First-principles data

| formula | symmetry | system | functional | remark | result |
|---|---|---|---|---|---|
| TaSn2S2Se4 | P3m1 | Cl substituting for S (next to 3 Ta), 1 in 8 | rVV10 | - | substitution energy -0.76 eV |
| MgPd3Cu2 | - | (10-10) film, about 7 Å thick ({211} on the underlying cubic axes), with Au for the outermost Cu | HSE06 | - | N(E) within ~0.2 eV of EF 0.213 states/eV per atom |
| KRh2P2 | I4/mmm | (101) surface, 3.7 Å film | vdW-DF3-opt1 | - | vacuum work function 4.40 eV |
| CdZn3S2Te2(11-20) slab | P3m1 | t_film = 10.3 Å | MGGAC | - | E_vac − E_CBM 3.51 eV |
| MgZr3C2 | P63/mmc | neutral magnesium monovacancy, 36-atom supercell, referenced to the pure elements | HSE06 | doubtful: it includes the strain energy of another functional's geometry | E_f 1.83 eV |
| NaLi2AgI4 | Aem2 | - | PBEsol | - | formation enthalpy -1.10 eV/atom |
| ordered Sn0.125Ge0.75Si0.125 | Amm2 | neutral antisite silicon on the germanium sublattice (site 2 of 4), 32 atoms/cell | B3PW91 | - | calculated energy gap between occupied and unoccupied states 0.078 eV |
| TiAuAl(110) slab | F-43m | t_film = 12.8 Å | r²SCAN+SOC | - | vacuum work function 4.18 eV |
| W5TaMo3 | Imm2 | - | MACE-MPA-0 (machine-learned potential) | - | Hill shear modulus 136.0 GPa; Hill Young's modulus EH 360.3 GPa; maximum zone-centre vibrational frequency of the computational cell 245.1 cm^-1; mixing enthalpy with respect to I4/mmm W5Mo4 and I4/mmm W5Ta4 -39.83 meV atom⁻¹; Poisson's ratio from the Hill-averaged bulk and shear moduli 0.325; longitudinal acoustic velocity (polycrystalline average) 5.752 km s⁻¹ |
| MgSn7O8 | Amm2 | atomically thin sheet, layer count 2 | rev-vdW-DF2 | doubtful | E_vac − E_CBM 3.03 eV |
| LaY4Se5 | R-3m | neutral Y vacancy (site 1 of 2), 30-atom cell | HSE06 | - | N(E) within ~0.4 eV of EF 0.377 states/eV per atom |
| PtAu | P63/mmc | - | r²SCAN | - | lattice constant a 2.810 angstrom; c lattice constant 9.559 angstrom; density ρ 19.92 g cm⁻³; average nearest-neighbor distance ⟨dNN⟩ 2.810 angstrom; smallest interatomic separation 2.810 angstrom |